| Crystal | Symmetry | System | Theory | Remark | Result |
|---|---|---|---|---|---|
| rhombohedral Y<sub>2</sub>NiZnO<sub>6</sub>(11-20) surface | R-3 | 10.9-Å-thick slab | r2SCAN | - | surface energy 1.32 J/m² |
| Fe<sub>2</sub>CoPt<sub>3</sub> | - | (010)-oriented slab, ~11 Å thick ({110} of the parent tetragonal lattice) | mBEEF | - | work function 4.99 eV |
| stannite-type Cu<sub>2</sub>CdSnTe<sub>4</sub> | - | substitutional As impurity at the Cd site (AsCd), 1 of 4 replaced | PET-OMAD-S (machine-learned potential) | - | substitution energy 1.75 eV |
| orthorhombic CsRbPdS<sub>2</sub>(010) surface | Imm2 | 11.0-Å-thick slab | PBEsol | - | surface energy 0.48 J/m² |
| orthorhombic SrI<sub>2</sub> | Pbca | substitutional Te impurity at the I site (TeI) (3-fold site), 1 of 16 replaced | AM05 | - | substitution energy 2.47 eV |
| tetragonal Mg<sub>4</sub>MnPd<sub>5</sub>(110) surface | P4/mmm | 6.4-Å-thick slab | PBEsol | not the ground state | magnetic moment 0.42 μB per atom |
| tetragonal Ir<sub>4</sub>Cu(101) surface | I4/m | 12.8-Å-thick slab | HSE06 | - | work function 4.83 eV |
| Rb5AgO2Te | P4/mmm | Cd substituting for Ag, 1 in 4 | HSE06 | - | calculated widest gap near the Fermi level 1.681 eV; net spin moment of the cell 1 μB; largest spin moment on one atom 0.056 μB |
| triclinic HfSnS<sub>3</sub>Se | P-1 | substitutional Cl impurity at the S site (ClS) (site 1 of 3), 1 of 12 replaced | r²SCAN+D3(BJ) | - | substitution energy -0.07 eV |
| orthorhombic Ag<sub>3</sub>PSe<sub>4</sub> | Pmn2<sub>1</sub> | substitutional Au impurity at the P site (AuP), 1 of 4 replaced | r2SCAN | - | calculated widest gap near the Fermi level 0.379 eV; calculated gap between filled and empty levels 0.000 eV |
| WPt2Ni2 | C2/m | (001) surface, 8.6 Å film | BEEF-vdW | - | density of states within about 0.2 eV of the Fermi level 1.144 states/eV per atom |
| rhombohedral Mg<sub>4</sub>YCu<sub>2</sub>(10-11) surface | R-3m | 12.2-Å-thick slab | OFR2 | - | work function 3.66 eV |